Calculated properties

- interfacial Ge dangling bond (O₂Ge back-bonds) at the Ge(001)/GeO₂ interface, structural model 2, 1.1 Å into the amorphous GeO2 from interface 1, total charge 0, reaction: Ge• + H2O → Ge-OH + H: LC-ωPBE (remark: one path at one site in one model; the released atom ends up bonded, not free; an end point may not be fully relaxed; may include a change elsewhere in the stack; the path dips below its start; not checked against measurements) relative energy of the initial state (zero: separated neutral dangling bond and H₂O gas molecule) 0.13 eV
- F on O's site in a stack of orthorhombic Hf0.5Zr0.5O2 between W(001) electrodes, 2.1 Å from the electrode's outer plane at interface 1, at a site bonded to 2 Hf + 1 W, 7.5×10¹³ per cm²: r²SCAN (remark: one site in one model) change in the electrode's Bader electron count caused by the defect 0.29, nearest-neighbour distance of the F atom (F–Hf) 2.17 Å, Bader charge on F -0.83 e
- a-InGaZnO₄ with OH coverage of 6.9 nm⁻², C atom (bonded to 3 H and C; one of 2 alike) of intact adsorbed iPrOH, surface concentration Γ = 0.86 nm⁻²: r2SCAN ΔSCF on r2SCAN+rVV10 geometries (remark: not checked against measurements; one small patch, and a learned potential made the glass; the surface is metastable, as it has a lower form) core-level C 1s binding-energy shift (relative to C bonded to 3 H and C in gaseous iPrOH) -0.40 eV, initial-state part of the C 1s shift (relative to C bonded to 3 H and C in gaseous iPrOH) 0.73 eV, final-state (screening) part of the C 1s shift (relative to C bonded to 3 H and C in gaseous iPrOH) -1.13 eV
- SrAg₄Sb₂ (strontium silver antimonide) [#166], r2SCAN-optimized geometry: r2SCAN + SOC ballistic conductance per unit area across the (0001) plane 0.0963 ×10¹⁵ S/m², ballistic conductance per unit area across the (101̄0) plane 0.115 ×10¹⁵ S/m², ballistic conductance per unit area across the (112̄0) plane 0.114 ×10¹⁵ S/m², ballistic conductance per unit area across the (101̄1) plane 0.116 ×10¹⁵ S/m²